First-principles data

| formula | space group | case | theory | remark | result |
|---|---|---|---|---|---|
| the gas-phase reaction AlH2(SiH3) → AlH + SiH4 | - | - | transition-state theory on ωB97M(2)//PBE0-D3(BJ) | not checked against measurements | log10 of the HPL rate constant k∞ in s⁻¹ at 200 °C -8.2; log10 of the HPL rate constant k∞ in s⁻¹ at 300 °C -4.7; log10 of the HPL rate constant k∞ in s⁻¹ at 400 °C -2.1 |
| non-crystalline InGaZnO4 | - | O atom (of a hydroxyl; neighbours Ga at 2.11 Å (which has 5 O), Zn at 2.11 Å (6 O), In at 2.19 Å (5 O); H at 0.969 Å; 0.97 Å from the defect) at interstitial H (charge +1; as a hydroxyl; nearest metals Ga at 2.6 Å, In at 2.6 Å, Zn at 2.6 Å, Zn at 2.9 Å and Ga at 3.2 Å) | LAK on r2SCAN geometries | such values missed their lab check; a learned potential made the glass; includes a lasting rearrangement of the glass | ¹⁷O QCC (C_Q) -6.06 MHz; EFG asymmetry parameter η 0.43 |
| NH2/NH-terminated amorphous Si3N4 (4.3 NH2/nm², 4.3 NH/nm²) | - | reaction N-H* + Ru(EtCp)2 → N-Ru(EtCp)* + EtCpH (Ru(EtCp)2 = bis(ethylcyclopentadienyl)ruthenium), 1.16 nm² cell, gas at 10 Pa | transition-state theory on ωB97M-V//r2SCAN+rVV10 | r2SCAN+rVV10 missed its lab check on sticking probabilities; a higher saddle may lie on the way; a lower path may exist; crowded by its periodic images; its edge-sharing tetrahedra may be unusually reactive; one patch of a glass that a learned potential made; the slab has a lower form | Arrhenius activation energy E_a with the adsorbed state as initial state, T = 250 °C 2.89 eV; log10 of the forward rate constant from the adsorbed state (s⁻¹) at 250 °C -15.6 |
| [SbF2(OH)4]⁻ dissolved in water | - | octahedral, singlet | B3LYP-D4/C-PCM with 12 explicit outer waters | - | average bond distance r(Sb–F) 1.998 Å; average Sb–OH bond length 1.989 Å; number of solute–H···OH₂ hydrogen bonds to the outer waters 4; number of solute–outer water hydrogen bonds with the solute as acceptor 6 |
| amorphous SiO2 with 4.1 OH per nm² | - | (cyclopentadienyl)tris(dimethylamido)hafnium adsorbed on a full inhibitor layer of methanesulfonic acid (bound by MeSO3H + OH* → CH3SO3* + H2O; 3.4 per nm²), less one molecule per cell,, 1.45 nm² cell, gas at 10 Pa | transition-state theory on ωB97M-V//r2SCAN+rVV10 | not checked against measurements; one patch of a glass that a learned potential made; the slab has a lower form; with estimated vibrations | log₁₀ of the equilibrium fractional surface coverage of the undissociated molecule at 250 °C, reactions excluded -8.3 |
| RuSi | Pm-3m | - | PBEsol + non-self-consistent spin-orbit coupling on rescaled r2SCAN geometries | - | bulk DOS at the Fermi level 0.129 states/(eV atom) |
| a-Al2O3 with a surface OH coverage of 7.2 per nm² | - | reaction Zr(NMe2)4 → Zr(NMe2)3* + NMe2* (Zr(NMe2)4 = tetrakis(dimethylamido)zirconium), 1.11 nm² cell | rev-vdW-DF2//r2SCAN+rVV10 | r2SCAN+rVV10 missed its lab check on barriers; crowded by its periodic images; one patch of a glass that a learned potential made; other bonds change too; the saddle may be that of another motion; the slab has a lower form | ΔE‡ relative to the separated reactants -0.84 eV |
| gaseous Zr(vinyl)(OMe)3⁻ | - | doublet, anion of: trimethoxo(vinyl)zirconium | ωB97X-D3(BJ) | the ion is at best metastable | ZPE correction 4.416 eV |
| indium gallium oxide (amorphous, 3 In per 1 Ga) | - | Ga atom (bonded to 4 O; to 5 O without the defect; 3.23 Å from the defect) at an O vacancy (charge 0; the missing O was bonded to 4 In; nearest metals In at 1.9 Å, In at 2.1 Å, In at 2.3 Å, In at 3.0 Å and Ga at 3.2 Å) | DFT-r2SCAN | not checked against measurements; a learned potential made the glass; it may ionize in a larger cell; with the core hole its sign may differ | initial-state chemical shift of the Ga 1s binding energy from its mean in the defect-free film 0.11 eV; initial-state chemical shift of the Ga 1s XPS binding energy from the same atom's defect-free value -0.11 eV |
| B1 MgO with 4 substitutional Be on the Mg sublattice per 16-formula-unit supercell | - | one quasi-random cell, (001) film at +2% biaxial strain, space group P1, pseudocubic axes a ≤ b | r2SCAN+rVV10 | not checked against measurements | a 4.225 Å; lattice constant b 4.234 Å; c-axis lattice constant 4.121 Å; V_f.u. 18.41 Å3; maximum deviation of the cell angles from 90° 1.5 deg |
| TiIr | P4/mmm | r2SCAN structure | HSE06 + Boltzmann transport with a constant mean free path | the same calculation in r2SCAN missed its lab check; the lattice has imaginary phonons at 295 K in one or more functionals; the mean Hall coefficient's sign depends on the scattering that is assumed | low-field ordinary Hall constant at 295 K for a field applied along the a direction (positive if hole-like) 0.250 ×10⁻¹⁰ m³/C; ordinary Hall resistivity per unit field ρ_H/B at 295 K for weak B along c (negative for electron-like conduction) -2.60 ×10⁻¹⁰ m³/C; direction-averaged ordinary low-field Hall coefficient R_H at 295 K (negative for electrons) -0.700 ×10⁻¹⁰ m³/C |
| EtCOOH adsorbed on bare α-MoO3(010) | - | coverage 0.77 per nm², intact | r2SCAN+rVV10 | - | E_ad (negative values indicate attraction to the surface) -0.56 eV |
| the aqueous equilibrium [Ru(H2O)6]³⁺ + C2H4N4 ⇌ [Ru(C2H4N4)(H2O)5]³⁺ + H2O | - | ligand, in any protonation state: 3-amino-1,2,4-triazole | ωB97M-V/C-PCM//B3LYP-D4 with no outer waters | the same calculation in ωB97M-V/SMD missed its lab check | decadic logarithm of the complexation constant at 25 °C 16.4 |
| HI adsorbed on Si-terminated Mo5Si3(110) | - | - | r2SCAN+rVV10//rev-vdW-DF2 | the same calculation in rev-vdW-DF2 missed its lab check; some starts fell apart, so it may be short-lived | adsorption energy, with more negative values meaning stronger binding -0.57 eV |
| interstitial H atom in the vicinity of the a-Al2O3/a-InGa3Zn2O8 interface | - | 0.6 Å into the amorphous Al2O3 from interface 1, bonded to 1 O at charge +1, bonded to 2 O at charge -1, Fermi level at the VBM of amorphous InGa3Zn2O8, against H2 molecules | HISS | one site in one model; the H stays a proton, with its electrons on the stack's own atoms; not checked against measurements | defect formation energy in charge state 0 2.04 eV; defect formation energy in charge state -1 4.63 eV |
| amorphous 4:2:3 indium-gallium-zinc oxide | - | In atom (neighbours O at 2.10, 2.27, 2.35 and 2.48 Å; nearest metal Zn at 3.13 Å; 1.5 Å from the defect) with the most spin in its sphere at an O vacancy (charge +1; the missing O was bonded to 1 In, 1 Ga and 1 Zn; nearest metals In at 1.5 Å, Zn at 2.1 Å, Zn at 2.8 Å, Ga at 3.2 Å and Ga at 3.4 Å) | LAK on r2SCAN geometries | a learned potential made the glass; this form is never the stable one in HSE06 | s-orbital spin population in the atom's PAW sphere 0.190 electrons; spin-up minus spin-down p occupancy of the atom's PAW sphere 0.073 electrons; n_d↑ − n_d↓ in the atom's PAW sphere -0.006 electrons |
| free pair of neutral germanium and arsenic atoms | - | lowest electronic state found, relative to the separate atoms | scalar-relativistic Hartree-Fock | not checked against measurements | E_int at R = 1.2 Å 45.86 eV; E_int at R = 1.3 Å 29.69 eV; E_int at R = 1.4 Å 18.95 eV; E_int at R = 1.5 Å 11.73 eV; E_int at R = 1.6 Å 6.925 eV; E_int at R = 1.8 Å 1.832 eV |
| otherwise H-covered Ge(001)-2×1, with its top layer of Si | - | band of the antisymmetric stretch of H bonded to two Si (one mode per cell) at the reacting site after the step Cl* + H* → HCl(g) (with both atoms from the first of two neighbouring top atoms that aren't dimerised (SiH-Cl and SiH-H); each site atom also has an outer H), 2.6 nm² cell | r2SCAN+rVV10 | not checked against measurements; this method's intensities are noisy on Si and Ge, and weak ones by twofold or more; the product may have lower forms | IR intensity per cell with the field normal to the surface 2.0 km/mol |
| interstitial Cu in amorphous Ru70Ta30 | - | relaxed from the largest voids, mean over sites | DFT-r2SCAN | this method missed its lab check; a learned potential made the glass; single hops understate the barrier to diffusion | E_m of the easiest single hop 1.37 eV |
| elementary step CH2CHCH* + O* → CH2CHC* + OH* on Ir(211) | - | - | rev-vdW-DF2 | not checked against measurements | reaction energy at infinite separation of the adsorbed species 0.00 eV |
| CNH* dissociation to CN* and H* on C54-phase TiSi2(131) with mixed Si/Ti termination (indexed with a < b < c) | - | - | RPBE//rev-vdW-DF2 | - | reaction barrier measured from the adsorbed reactant 1.00 eV |
| surface reaction SiH3_ads → SiH2_ads + H_ads on single-crystal Mo(110) | - | - | rev-vdW-DF2 | this method missed its lab check | reaction barrier measured from the adsorbed reactant 0.10 eV |
| amorphous 1:1:4 indium-gallium-zinc oxide | - | Zn atom (bonded to 4 O at 1.92 to 2.05 Å), defect-free, quenched sample 2 | HSE06 on r2SCAN geometries | such values missed their lab check; a learned potential made the glass | ⁶⁷Zn quadrupole coupling constant (C_Q) -18.7 MHz |
| reaction Rh(acac)(cod)* → Rh(cyclo[CH2CH2CHCHCH2CHCHCH])(acac)* + H* on Rh(111) precovered with 10.2 Si per nm² | - | 1.57 nm² cell, acac: acetylacetonate, cod: 1,5-cyclooctadiene | rev-vdW-DF2 | this method missed its lab check on clean surfaces' barriers; the barrier may be far too high, as the path may not begin at the reactant's lowest pose; the surface itself rearranges; only an estimate, as no saddle converged | apparent activation energy relative to the gas-phase reactant -2.35 eV |
| free pair of neutral helium and technetium atoms | - | lowest electronic state found, classical scattering by the repulsive part of the potential, by centre-of-mass energy | scalar-relativistic ωB97M-V | not checked against measurements | momentum-transfer cross section at 100 eV 1.55 Å²; momentum-transfer cross section at 300 eV 0.801 Å²; momentum-transfer cross section at 1000 eV 0.328 Å²; momentum-transfer cross section at 3000 eV 0.115 Å² |
| one Rh atom on free-standing monolayer 1T-HfS2 with two S vacancies, one in each face and as close as they can be | - | - | RPBE on r2SCAN+rVV10 geometries | the same calculation in r2SCAN+rVV10 missed its lab check | E_bind at the most favourable binding site, free-atom reference, positive when bound 5.82 eV; energy at the top of the pass-through barrier, relative to the atom far from the sheet -4.19 eV; most favorable site energy, adatom on the perfect sheet as reference -2.20 eV; energy at the through-sheet saddle point with respect to an adatom on the defect-free sheet -0.58 eV |
| Si(100)-(2×1), with one OH and one H on each dimer, and every OH on the same side of the row | - | surface Si atom (bonded to H and 2 Si, and to C of the adsorbate; 1.4 Å below the adsorbate-free surface's top heavy atom) beside reacted acetylacetone (enol) (inserted into a surface Si-Si bond), coverage 0.85 per nm² | HSE06 ΔSCF on r2SCAN+rVV10 geometries | other products may be lower | Si 2p3/2 XPS peak position on a binding-energy scale zeroed at the adsorbate-free surface's vacuum level and calibrated with one measured line 104.13 eV; ΔE_B(Si 2p3/2) relative to the substrate line 0.44 eV |
| uncovered (0001) face of ruthenium | - | surface Ru atom (bonded to 9 Ru, and to C of the adsorbate; level with the adsorbate-free surface's top heavy atom; one of 2 alike) beside intact adsorbed C2H2, coverage 0.99 per nm² | RPBE ΔSCF on r2SCAN+rVV10 geometries | - | Fermi-referenced Ru 3d5/2 XPS binding energy calibrated to a single measured peak 279.75 eV; ΔE_B(Ru 3d5/2) relative to the substrate line -0.24 eV |
| freestanding ZrO2 membrane with (100) faces and 6 cation layers, derived from the antipolar orthorhombic Pbca polymorph | - | indexed on a 10.1 × 5.3 × 5.1 Å cell, with 1 H2O taken up on each face per 27 Å² cell | one-shot HSE06 on r2SCAN+rVV10 orbitals and geometries | not checked against measurements; sensitive to the arrangement of H | IE shift vs. bare film (from bulk E_v, avg. of both faces) -0.74 eV |
| wurtzite GaN with Sr on 16.7% of the cation sites and Ge on 16.7% of the cation sites | - | stress-free, one quasi-random Ga32Sr8Ge8N48 cell, single domain | DFT (LDA) | not checked against measurements; linear only in small strains | elastic stiffness constant C11 254 GPa; elastic stiffness constant C12 115 GPa; elastic stiffness constant C13 89 GPa; elastic stiffness constant C33 262 GPa; elastic stiffness constant C44 66 GPa |
| rhombohedral BaTiO3 | - | La incorporated on the Ti sublattice | DD-RSH-CAM | a lower state may be missing; a further charge may be stable; this method missed its lab check | lowest stable charge state -1 e |
| gaseous IrMeCl | - | name: chloro(methyl)iridium | PBE0-D3(BJ)//ωB97X-D3(BJ) | a ground state's spin is unsure | quartet-state electronic energy with respect to the doublet state 0.12 eV |